## zinc beryllium selenide ZnBe4Se5 (R3m, rhombohedral), (11-20)-oriented surface
r2SCAN meta-GGA results
surface energy: 0.46 J/m²

## cadmium zinc phosphide CdZnP4 (P4_1, tetragonal), (111)-oriented surface
r2SCAN meta-GGA results
remark: may be polar
surface energy: 0.74 J/m²

## scandium aluminum oxide ScAl3O6 (R3, rhombohedral), (01-15)-oriented surface
r2SCAN meta-GGA results
surface energy: 1.88 J/m²

## platinum tin oxide PtSn2O6 (P4_2/mnm, tetragonal), (111)-oriented surface
r2SCAN meta-GGA results
remark: may be polar
surface energy: 1.76 J/m²

## YPtSb (F-43m), (210) surface
r2SCAN meta-GGA results
surface energy: 1.30 J/m²

## Li2Ca2Cu3Zn12 intermetallic (R-3m, rhombohedral), (10-14)-oriented surface
r2SCAN meta-GGA results
surface energy: 1.18 J/m²

## AlGa7Sb4As4(010) slab (Pm, monoclinic)
r2SCAN+rVV10 results
surface energy: 0.74 J/m²

## lithium hydride LiH (P6_3/mmc, hexagonal), (0001)-oriented surface
r2SCAN meta-GGA results
surface energy: 0.28 J/m²

## silver copper tantalum sulfide Ag2CuTaS4 (P-42m, tetragonal), (001)-oriented surface
r2SCAN meta-GGA results
surface energy: 0.43 J/m²

## vanadium molybdenum nitride V2MoN3 (P-6m2, hexagonal), (10-13)-oriented surface
r2SCAN meta-GGA results
surface energy: 2.66 J/m²

## zinc aluminum nitride Zn3Al3N5 (R3m, rhombohedral), (11-20)-oriented surface
r2SCAN meta-GGA results
surface energy: 1.83 J/m²

## KSr3Ti2Ta2O12 (P4/mmm), (101) surface
r2SCAN meta-GGA results
surface energy: 1.40 J/m²

## titanium ruthenium osmium phosphide Ti3Ru2OsP3 (Pnma, orthorhombic), (120)-oriented surface
r2SCAN+rVV10 results
surface energy: 2.43 J/m²

## HBO2(100) slab (C2, monoclinic)
r2SCAN meta-GGA results
surface energy: 0.18 J/m²

## potassium sodium magnesium fluoride KNaMg2F6 (Fm-3m, cubic), (211)-oriented surface
r2SCAN+rVV10 results
surface energy: 0.98 J/m²

## KSr2Bi (Cmcm), (041) surface
r2SCAN+rVV10 results
remark: perhaps lowered by a distortion
surface energy: 0.43 J/m²

## Hg2GeSe4(230) slab (Pc, monoclinic)
r2SCAN+rVV10 results
remark: perhaps lowered by a distortion
surface energy: 0.38 J/m²

## Sc2O2S(21-30) slab (P6_3/mmc, hexagonal)
r2SCAN meta-GGA results
surface energy: 1.14 J/m²

## Al6Ba3Si2O16(100) slab (C2, monoclinic)
r2SCAN meta-GGA results
surface energy: 1.24 J/m²

## pyrite-type GeO2(201) slab
r2SCAN meta-GGA results
surface energy: 1.12 J/m²

## ReCuAl2 intermetallic (P4/mmm, tetragonal), (101)-oriented surface
r2SCAN meta-GGA results
surface energy: 2.02 J/m²

## SrAcGaTiO6 (F-43m), (110) surface
r2SCAN meta-GGA results
surface energy: 1.39 J/m²

## MgAl3 intermetallic (P3m1, trigonal), (11-21)-oriented surface
r2SCAN meta-GGA results
surface energy: 0.87 J/m²

## yttrium bismuth zirconium oxide YBiZrO5 (R3m, rhombohedral), (10-14)-oriented surface
r2SCAN+rVV10 results
remark: may be polar
surface energy: 0.92 J/m²